Cl⁻ production by DEA to gas-phase SnCl3(OCH2CF3) with SnCl2(OCH2CF3) as the neutral fragment by PBE0-D3(BJ)//ωB97X-D3(BJ) (remark: not checked against measurements) → thermochemical threshold energy at 0 K -0.07 eV